silicon dangling-bond defect with one germanium, one oxygen and one silicon neighbor close to the interface of SiO2 on Si0.5Ge0.5(001) strained to the silicon lattice constant, 0.7 Å into the Si0.5Ge0.5 from interface 2, total charge -1, reaction: Si-H → bare Si + H in a nearby bond; r²SCAN (remark: one path at one site in one model; more than one step, with one saddle converged; the products have a lower arrangement; only H's modes are counted, with one too many at the saddle; the same calculation in HSE06 missed its lab check); zero-point correction to the forward barrier (with hydrogen) -0.040 eV; zero-point correction to the forward barrier (with deuterium) -0.028 eV; zero-point correction to the reverse barrier (with hydrogen) -0.012 eV; zero-point correction to the reverse barrier (with deuterium) -0.008 eV; zero-point correction to the reaction energy (with hydrogen) -0.028 eV; zero-point correction to the reaction energy (with deuterium) -0.020 eV